a free-standing (112) film of 6 cation layers cut from anatase (I41/amd) TiO2 (at +2% biaxial strain, bare) was studied in r²SCAN on r²SCAN+rVV10 geometries (remark: not checked against measurements; these methods wrongly put other TiO2 phases below rutile), where its energy relative to the bulk rutile (P42/mnm) phase without strain equals 263.8 meV per cation and its energy of the equally strained crystal that it was cut from relative to the bulk rutile (P42/mnm) phase without strain equals -26.5 meV per cation.